DFT results

crystal	space group	system	theory	remark	result	experimental value
CdSnSTe	Cm	at 4.5 GPa	GGA-PBEsol	-	maximum first-shell S–neighbour separation r_max 2.869 Å; (V − V0)/V0 -6.507 %	-
TaGe	F-43m	-	LAK	-	volume per atom 25.8 Å³/atom	-
WO3	P6322	on the lattice of TeO3	r2SCAN50	-	calculated direct gap Eg,dir 5.923 eV; median photon energy of the optical transitions 8.954 eV	unstrained WO3 (P21/c): smallest direct gap = 3.5 eV (direct optical gap, photoelectrochemical)
MoO3	P6/mmm	-	r2SCAN+SOC	-	electronic DOS in a window of about ±0.2 eV centered on the Fermi energy 0.158 states/eV per atom; mean magnitude of the group velocity on the Fermi surface 5.956 10⁵ m/s	-
Ba3IrO6	Fm-3m	-	vdW-DF-C09	-	electronic DOS in a window of about ±0.2 eV centered on the Fermi energy 0.423 states/eV per atom; spin polarization near EF 48.88 %; maximum site-projected spin moment 1.294 μB	-
K2MoOCl5	I4mm	-	GGA-PBEsol	-	ΔEf -1.60 eV atom⁻¹	-
C5H12N2S	P21/c	-	HSE06+D3(BJ)	-	calculated direct gap Eg,dir 5.160 eV; hole effective mass (harmonic mean over directions) 3.467 m0	-
NbVN	P4/nmm	-	r2SCAN+rVV10	-	electronic DOS in a window of about ±0.2 eV centered on the Fermi energy 0.452 states/eV per atom	-
LaFCl2	P63/mmc	+1.6% biaxial strain in the (0001) plane, other dimensions held	LDA (VWN)	-	calculated electronic band gap 3.88 eV	-
9R-BaSiO3	-	-1.5% biaxial strain in the (0001) plane	HSE06	-	a-axis length 5.452 Å; lattice parameter c 20.00 Å; mass density 6.197 g cm⁻³; mean nearest-neighbour distance 1.990 Å; distance from oxygen to the closest atom in its first coordination shell 1.783 Å; maximum first-shell O–neighbour separation r_max 1.835 Å	unstrained BaSiO3 (orthorhombic, P212121): density = 4.399 g/cm³ (298 K)
MnPtCoGe	F-43m	-	r²SCAN	doubtful: the cell is unstable against strain in DFT	polycrystalline longitudinal sound velocity 4.719 km/s; shear sound speed (polycrystalline) 2.280 km/s; Debye temperature derived from elastic moduli 318.6 K	-
NiAlGe	F-43m	-	LDA	-	ΔEf -0.49 eV atom⁻¹	-